First-principles data

monoclinic RuTi23O48 [Cm, no. 8] by r²SCAN+U -> enthalpy of formation -3.20 eV per atom
monoclinic Nb2ZrS7 [P21/m, no. 11] by r²SCAN+rVV10 -> enthalpy of formation -1.27 eV per atom
Ni(HF2)3 [P-1] by r²SCAN+U -> mean atomic volume 11.4 Å³/atom
CuInGaO4 [P2/m] by hybrid DFT (HSE06) -> mean atomic volume 11.5 Å³/atom
NiNb4Se8 [P63/mmc] by DFT (r2SCAN) -> mean atomic volume 20.4 Å³/atom
tetragonal Cu2SrO4(1 0 0) [P4/mnc, no. 128] by the study of adsorption in HSE06 (starting from r²SCAN's structures) -> OH adsorption energy (HSE06) 2.36 eV
CaMgCd2S4 [Pc] by r²SCAN+rVV10 -> K_0 56 GPa
Lu3ZrC3 [I4132] by DFT (r2SCAN) -> density 9.35 g/cm3, energy above the lowest-energy combination of other phases 20 meV atom⁻¹, atomization energy per atom 6.55 eV per atom, density of states at the Fermi energy 0.13 per eV per atom
triclinic GaC2H6TeCl [P1, no. 1] by hybrid DFT (HSE06) -> theoretical band gap E_g 2.82 eV
monoclinic Sr5N3 [C2/m, no. 12] by r²SCAN+rVV10 -> K_0 37 GPa
pyrochlore Ca2Sb2O7, ion: O, by: vacancy, directions: 1 by a learned potential (on structures that it relaxed and DFT didn't) -> MLIP migration energy for vacancy-mediated O diffusion along the most favorable pathway 4.20 eV
tetragonal Rh2Ru2Y5(0 0 1) [I4/mmm, no. 139] by DFT (r2SCAN) (remark: on (001), next to Y) -> dissociation barrier of adsorbed H2 (r2SCAN) 0.07 eV, TS energy for H2 bond scission calculated with the r2SCAN meta-GGA -0.06 eV
tetragonal Ru4YCs3Si2P2 [P4/mmm, no. 123] by hybrid DFT (HSE06) -> theoretical band gap E_g 0.00 eV
monoclinic In6S7(1 0 3) [P21/m, no. 11] by DFT (r2SCAN) -> surface formation energy 0.38 J m⁻²
Sc2CrZr3N6 [P2/m] by DFT (r2SCAN) -> net spin moment 0.00 μB per atom
tetragonal HfPb2O6 [P42/mnm, no. 136] by DFT (r2SCAN) -> r2SCAN-calculated ε_inf 5.57